First-principles data

pristine (0001) facet of β-phase Si3N4, etch step *NH2 + *NH → *N + NH3(g) (NH3 forming from NH2 and a neighbouring NH; once the site has reacted with 3 HBr), 1.50 nm² cell by HSE06-D3(BJ)//r2SCAN+rVV10 (remark: the initial surface may have a lower form; the surface is metastable, as it has a lower form) => calculated electronic gap of the starting thin slab model, counting surface states 3.31 eV, highest occupied level of the slab relative to the vacuum level before reaction -6.49 eV, slab LUMO energy vs. vacuum before the reaction step -3.19 eV
OH-terminated amorphous SiO2 (4.1 OH nm⁻²), etch step (*O)3SiF + CF4(g) → (*O)2SiF2 + *OCF3 (CF4 breaking the Si-O back bond), at the Si that starts bonded to F at 1.58, O at 1.60, O at 1.61 and O at 1.63 Å, whose 1.63 Å bond breaks, 1.45 nm² cell by HSE06-D3(BJ)//r2SCAN+rVV10 (remark: one patch of a glass that a learned potential made; one site of one small amorphous model; the reference surface relaxed to a lower form; the surface is metastable, as it has a lower form) => calculated electronic gap of the starting thin slab model, counting surface states 7.36 eV, highest occupied level of the slab relative to the vacuum level before reaction -9.27 eV, slab LUMO energy vs. vacuum before the reaction step -1.91 eV, calculated transition-state bandgap of the thin slab with surface states 3.15 eV, calculated band gap of the thin slab with adsorbed products, including surface states 7.35 eV